First-principles data

compound, case, theory, remark, result
TiN(100) (clean surface), "reaction MoO2Cl2 → MoO2Cl2* (between the inhibitors) at a full inhibitor layer of aniline (bound by aniline → C6H6N* + ½ H2; 4.5 per nm²), 1.78 nm² surface unit cell", optB88-vdW//r2SCAN+rVV10, not checked against measurements, "reaction energy before product desorption, relative to the separated reactants -2.42 eV"
pristine W(110), "reaction [C2H6N]* + HfCpCl3 → Cl* + [C2H6N]Hf(C5H5)Cl2 (HfCpCl3 = trichloro(cyclopentadienyl)hafnium) at a full inhibitor layer of bis(dimethylamino)dimethylsilane (bound by SiMe2(NMe2)2 → SiC4H12N* + C2H6N*; 1.3 per nm²), 1.48 nm² surface unit cell", rev-vdW-DF2//r2SCAN+rVV10, not checked against measurements; the separated products may be too high, reaction energy between isolated reactants and isolated products -0.10 eV
CH2C(CH)OH* → CH2C(CH)O* + H* on Ni(111), -, optB88-vdW//rev-vdW-DF2, not checked against measurements, energy of reaction with all species adsorbed separately 0.05 eV
"hydroxylated monoclinic ZrO2(-111), with 2.3 terminal OH, 2.3 bridging OH and 2.3 H2O per nm²", "reaction O-H* + Hf(NEtMe)4 → O-Hf(NEtMe)3* + HNEtMe (first ligand exchange), surface cell area 1.33 nm²", ωB97M-V//r2SCAN+rVV10, not checked against measurements, "energy of the separated products relative to the separated reactants -1.91 eV; E(separated products, best site found) − E(separated reactants) -2.89 eV; ΔE_rxn from the separated reactants to the adsorbed products, prior to desorption -2.55 eV; desorption energy E_des (gaseous product) 0.64 eV"
the reaction CH3CH(CH3)NCH2* → CH3CH(CH3)NCH* + H* on Al/Co-terminated CoAl(110), -, RPBE//rev-vdW-DF2, not checked against measurements, energy of reaction with all species adsorbed separately -0.55 eV
reaction Al(CH3CH(CH2)CH3)2(CH3CH(CH3)O)* → Al(CH3CH(CH2)CH3)2* + CH3CH(CH3)O* on Al-terminated γ-TiAl(110), -, optB88-vdW//rev-vdW-DF2, this method puts whole depositions too far uphill, energy of reaction with all species adsorbed separately 0.24 eV
CHCHCHCHCHO* → CHCHCHCCHO* + H* on Ir(111), -, rev-vdW-DF2, not checked against measurements, energy of reaction with all species adsorbed separately -0.20 eV
amorphous Si3N4 bearing 4.3 fluorine atoms and 4.3 NH groups per square nanometer, "reaction F* + Hf(NMe2)4 → NMe2* + HfF(NMe2)3 (Hf(NMe2)4 = tetrakis(dimethylamido)hafnium), 1.16 nm² surface unit cell", r2SCAN+rVV10, not checked against measurements; its edge-sharing tetrahedra may be unusually reactive; one patch of a glass that a learned potential made; the slab has a lower form, reaction energy between isolated reactants and isolated products -0.44 eV
"native cobalt oxide, modelled as wurtzite CoO(0001) with 5.7 bridging OH/nm²", "reaction OH* + AcOH → OAc* + H2O (AcOH = acetic acid), 1.40 nm² surface unit cell", r2SCAN+rVV10, not checked against measurements, "reaction energy before product desorption, relative to the separated reactants -1.38 eV; reaction energy between isolated reactants and isolated products -0.94 eV; desorption energy E_des of the gas-phase product 0.45 eV"
C2H5(ads) → CH3CH(ads) + H(ads) on Al-terminated θ-phase CuAl2(001), -, r2SCAN+rVV10//rev-vdW-DF2, not checked against measurements, energy of reaction with all species adsorbed separately -0.01 eV
Si(001)-(2×1) with all other surface sites capped by H, "reaction SiH2Cl* + H* → SiH2* + HCl(g) (elimination from an adsorbed fragment; the group's Cl leaves with the other site's H, and its Si atom bonds to that site) at the two atoms of one dimer (Si-SiH2Cl and Si-H), surface cell area 2.36 nm²", rev-vdW-DF2//r2SCAN+rVV10, not checked against measurements, "E_rxn to fully separated products 2.07 eV; reaction energy, final state = products on the surface before desorption 1.82 eV; desorption energy E_des (gaseous product) 0.24 eV"
the reaction cyclo[CH(SiH3)CHCHCHCH]* → (Cp)* + SiH3* on Si-terminated NiSi2(111), -, optB88-vdW//rev-vdW-DF2, not checked against measurements, energy of reaction with all species adsorbed separately -0.16 eV
dissociation of adsorbed cyclo[C(CH2CH3)CH2CH2CH2CHCH] into cyclo[C(CH2CH3)CH2CH2CHCHCH]* and H* on Mo(111), -, RPBE//rev-vdW-DF2, not checked against measurements, energy of reaction with all species adsorbed separately -0.38 eV
pristine Ru(0001), "reaction Ru(tmm)(CO)3 → Ru(tmm)(CO)2* + CO* (Ru(tmm)(CO)3 = tricarbonyl(trimethylenemethane)ruthenium) at a full inhibitor layer of 1,2,4-triazole (bound by triazole → C2H3N3*; 3.8 per nm²), 1.57 nm² surface unit cell", optB88-vdW//r2SCAN+rVV10, "not checked against measurements; the inhibitors move aside, over an unknown barrier", "reaction energy before product desorption, relative to the separated reactants -1.05 eV"
"otherwise bare Si0.25Ge0.75(001)-2×1 surface, biaxially strained by −3.0% to match the in-plane lattice of Si", "reaction Cl* + H* → HCl(g) (recombinative desorption) at neighbouring atoms of two dimers in one row (Si-Cl and Si-H), surface cell area 2.36 nm²", HSE06-D3(BJ)//r2SCAN+rVV10, "not checked against measurements; a state with two lone dangling bonds may have a lower, spin-polarized form; one random arrangement of the alloy", "E_rxn to fully separated products 2.55 eV; reaction energy, final state = products on the surface before desorption 2.13 eV; desorption energy E_des (gaseous product) 0.41 eV"
pristine Pt(111), "reaction Si(nPr)(OMe)3 → C6H15O3Si* + H* (by C-H scission; Si(nPr)(OMe)3 = trimethoxy(propyl)silane), 1.07 nm² surface unit cell", r2SCAN+rVV10, not checked against measurements; its electronic state is in doubt, reaction energy to the adsorbed products relative to the separated reactants (annealed surface) -1.65 eV
m-HfO2(-111) fluorinated to 18.3 F per nm², "ligand transfer F* + TiCl4 → Cl* + TiFCl3, which hands Cl to a top Hf atom (originally bonded to 5 F and 3 O; already with 1 Cl in place of as many F), surface unit cell of 1.31 nm²", r2SCAN+rVV10, "not checked against measurements; the ligand ends on another atom; the starting surface has a lower form; the surface is metastable, as it has a lower form", ΔE (separated reactants → separated products) 0.11 eV; desorption energy of the product molecule 0.36 eV
HN(CH3)2* → N(CH3)2* + H* on Al/Ir-terminated IrAl(110), -, optB88-vdW//rev-vdW-DF2, not checked against measurements, energy of reaction with all species adsorbed separately 0.11 eV
the reaction CH3C(CH)NCH* → CH2C(CH)NCH* + H* on Si-terminated CoSi2(111), -, r2SCAN+rVV10//rev-vdW-DF2, not checked against measurements, energy of reaction with all species adsorbed separately 0.24 eV
Cu(100) with 3.9 Br/nm² on the terrace, "etch step *CuBr + *Br → CuBr2(g) (the Cu is an adatom, and takes Br from the terrace), surface unit cell of 1.01 nm²", rev-vdW-DF2//r2SCAN+rVV10, not checked against measurements, "ΔEr for forming the adsorbed products, before they desorb -0.13 eV"
reaction Si3H8* → SiH3SiH2* + SiH3* on Si-terminated tetragonal MoSi2(112) precovered with 12.1 O per nm², 1.24 nm² surface supercell, r2SCAN+rVV10//rev-vdW-DF2, not checked against measurements; the surface itself rearranges; the layer has a lower arrangement that the search missed; may include a further rebuilding of the surface, energy of reaction with all species adsorbed separately -0.09 eV
(2×1)-reconstructed Ge(100) carrying one Cl on every dimer atom, "etch step (*Ge)GeCl3 → *GeCl + GeCl2(g) (GeCl2 leaving; once the site has reacted with 2 Cl2), surface unit cell of 1.28 nm²", rev-vdW-DF2//r2SCAN+rVV10, not checked against measurements; includes the strain of a crowded layer, "ΔEr for forming the adsorbed products, before they desorb -0.23 eV"
a-Ta2O5 with a surface OH coverage of 4.7 per nm², "reaction O-H* + MoO2Cl2 → O-MoO2Cl* + HCl at a full inhibitor layer of acetic acid (bound by AcOH + OH* → C2H3O2* + H2O; 3.9 per nm²), less one molecule per cell,, 1.27 nm² surface unit cell", rev-vdW-DF2//r2SCAN+rVV10, not checked against measurements; one patch of a glass that a learned potential made; other bonds change too; the slab has a lower form, "reaction energy before product desorption, relative to the separated reactants -0.71 eV; reaction energy between isolated reactants and isolated products -0.44 eV"
amorphous MoO3 with 4.1 OH per nm² (a model of molybdenum's native oxide), "reaction O-H* + MoCl5 → O-MoCl4* + HCl (with that O pulled off the surface), 1.46 nm² cell", optB88-vdW//r2SCAN+rVV10, not checked against measurements; one patch of a glass that a learned potential made; other bonds change too, reaction energy between isolated reactants and isolated products -0.90 eV
amorphous Al2O3 with 7.2 OH per nm², "reaction [C6H13S]* + Mo(CO)6 → [C6H13S]Mo(CO)5* + CO at a full inhibitor layer of hexanethiol (bound by HexSH + OH* → C6H13S* + H2O; 4.5 per nm²), 1.11 nm² cell", HSE06-D3(BJ)//r2SCAN+rVV10, not checked against measurements; one patch of a glass that a learned potential made; the slab has a lower form, "reaction energy before product desorption, relative to the separated reactants 1.18 eV; reaction energy between isolated reactants and isolated products 1.19 eV"
CH3N(CH)CH2CH2N(CH3)CH3* → CH3N(C)CH2CH2N(CH3)CH3* + H* on Al/Ni-terminated NiAl(110), -, r2SCAN+rVV10//rev-vdW-DF2, not checked against measurements, energy of reaction with all species adsorbed separately -0.17 eV
CH2C* dissociation to CH2* and C* over Si-terminated tetragonal WSi2 (112), -, rev-vdW-DF2, not checked against measurements; the surface itself rearranges, energy of reaction with all species adsorbed separately 0.62 eV
C2H4* → CH2CH* + H* on Rh(211), -, RPBE//rev-vdW-DF2, not checked against measurements, energy of reaction with all species adsorbed separately 0.04 eV
the reaction Mo(NH3)(CO)* → Mo(CO)* + NH3* on Mo/N-terminated β-Mo2N(001), -, RPBE//rev-vdW-DF2, this method puts whole depositions too far uphill; the program warned about an electronic state, energy of reaction with all species adsorbed separately 0.41 eV
a-TiO2 with a surface OH coverage of 4.1 per nm², "reaction Ru(tmm)(CO)3 → Ru(tmm)(CO)2* + CO (Ru(tmm)(CO)3 = tricarbonyl(trimethylenemethane)ruthenium) at a full inhibitor layer of aniline (bound by aniline + OH* → C6H6N* + H2O; 2.7 per nm²), less one molecule per cell,, 1.46 nm² surface unit cell", HSE06-D3(BJ)//r2SCAN+rVV10, not checked against measurements; one patch of a glass that a learned potential made, "reaction energy before product desorption, relative to the separated reactants -0.04 eV; reaction energy between isolated reactants and isolated products 0.38 eV"
a-SiO2 with a surface OH coverage of 4.1 per nm², "reaction [C2F3O2]* + Ru(tmm)(CO)3 → [C2F3O2]Ru(tmm)(CO)2* + CO (Ru(tmm)(CO)3 = tricarbonyl(trimethylenemethane)ruthenium) at a full inhibitor layer of CF3COOH (bound by CF3COOH + OH* → C2O2F3* + H2O; 3.4 per nm²), 1.45 nm² surface unit cell", HSE06-D3(BJ)//r2SCAN+rVV10, not checked against measurements; one patch of a glass that a learned potential made; the slab has a lower form, "reaction energy before product desorption, relative to the separated reactants 0.88 eV; reaction energy between isolated reactants and isolated products 1.21 eV"
AlH(CH3)2F* → Al(CH3)2F* + H* on the Al-terminated RuAl(100) surface, -, RPBE//rev-vdW-DF2, this method puts whole depositions too far uphill, energy of reaction with all species adsorbed separately 0.19 eV